crystal & system & method & remark & result \\
\hline
a 6-atom Cu cluster on Si(100)-(2×1), with one H on each dimer atom & lowest flat-lying form & r2SCAN+rVV10 & the flat form isn't level & shortest Cu-Cu distance in the cluster 2.26 Å; shortest adsorbate–H(surface) distance 1.62 Å; net atomic charge summed over the cluster, Bader method -0.25 e; Σm_Hirshfeld over the cluster atoms (spin only) 0.0 Bohr magnetons; binding energy of the cluster to the surface, relative to the free cluster in the same frozen geometry (positive if bound) 6.43 eV \\
supported Cu_4 cluster on bare TiN(100) & lowest-energy structure lying parallel to the surface & r2SCAN+rVV10 & - & shortest Cu-Cu distance in the cluster 2.32 Å; shortest adsorbate–N(surface) distance 2.07 Å; net atomic charge summed over the cluster, Bader method -0.50 e; Σm_Hirshfeld over the cluster atoms (spin only) 0.0 Bohr magnetons; binding energy of the cluster to the surface, relative to the free cluster in the same frozen geometry (positive if bound) 4.66 eV \\